DFT results

monolayer of SnTe isostructural with SnS, εxx = εyy = -2%, geometry optimized from a polar structure
functional: r2SCAN+rVV10
remark: not checked against measurements
calculated band-gap energy: 0.58 eV

wurtzite Al0.75Sc0.25N:Si with 6.25% cation-site substitution and 2.08% of cation sites vacant for charge compensation, (0001) growth plane, +3% biaxial strain, disorder represented by a single quasi-random Al32Sc12Si3N48 supercell
functional: LDA
remark: the same calculation in HSE06 missed its lab check
calculated band-gap energy (counting any defect levels): 2.47 eV

wurtzite GaN doped with 50% Lu on the cation sites, stress-free, Ga24Lu24N48 SQS supercell, one configuration
functional: r2SCAN
remark: the same calculation in HSE06 missed its lab check
calculated band-gap energy (counting any defect levels): 2.43 eV

polar orthorhombic (Pca21) HfO2 with Al on 12.5% of the cation sites, Ti on 6.25% of the cation sites and compensating vacancies on 3.12% of the O sites, stress-free, one quasi-random Hf26Al4Ti2O62 cell, uniform polarization reversal with oxygen crossing the cation planes, through Pbcm
functional: HSE06 on r2SCAN+rVV10 geometries
remark: the polar phase is strongly distorted
calculated band-gap energy (at the transition state): 4.50 eV

monoclinic P21/c Hf0.5Zr0.5O2 with 6.25% cation-site Mg doping and 3.12% of O sites vacant for charge compensation, stress-free, Hf15Zr15Mg2O62 SQS supercell, one configuration
functional: HSE06 on r2SCAN+rVV10 geometries
remark: not checked against measurements
calculated band-gap energy (counting any defect levels): 5.24 eV

antipolar o-ZrO2 (Pbca) doped with 3.12 cat.% Gd and with F on 1.56% of the anion sites, stress-free, Zr31GdO63F SQS supercell, one configuration
functional: r2SCAN
remark: not checked against measurements; 4f levels left out
calculated band-gap energy (counting any defect levels): 4.33 eV

polar Pca2₁ ZrO2 containing Mg on 3.12% of cation sites together with compensating O-site vacancies on 1.56% of O sites, (001) growth plane, +3% biaxial strain, disorder represented by a single quasi-random Zr31MgO63 supercell
functional: HSE06 on r2SCAN+rVV10 geometries
remark: not checked against measurements
calculated band-gap energy (counting any defect levels): 5.14 eV

ZB Al0.75Sc0.25N containing 12.5% gadolinium (cation basis), stress-free, Al30Sc12Gd6N48 SQS supercell, one configuration
functional: r2SCAN+rVV10
remark: the same calculation in HSE06 missed its lab check; 4f levels left out
calculated band-gap energy (counting any defect levels): 2.89 eV